- LuNaO2 (P63/mmc), +2% [1-100] uniaxial strain: DFT-PBEsol energy relative to the unstrained structure 3.593 meV/atom, uniaxial stress σ (positive in tension) 4.346 GPa
- GaAgSc (P-6m2), +0.75% [1-100] uniaxial strain: PET-MAD-S 1.6 (machine-learned potential) energy relative to the unstrained structure 0.487 meV/atom, uniaxial stress σ (positive in tension) 1.100 GPa